formula, case, theory, remark, calculated zone-centre energy gap of the cell prior to the molecule's arrival [eV], "calculated cell bandgap at the Γ point with the molecule adjacent, prior to reaction [eV]", calculated zone-centre energy gap of the cell at the reaction's saddle point [eV], calculated product-state energy gap of the cell at the Gamma point [eV]
a-Si2N2O, "reaction Si-N + HBr → Si-Br + H-N of one molecule with one Si-N bond, one typical site, r(Si–N) = 1.75 Å, CN of attacked Si = 2 O + 2 N, CN of leaving N = 3 Si, θ(Si–N–Si) = 131°, 132° from the reacting bond", PBE0-D3(BJ) on r²SCAN+rVV10 geometries, a learned potential made the glass, 5.91, 5.50, 4.83, 5.76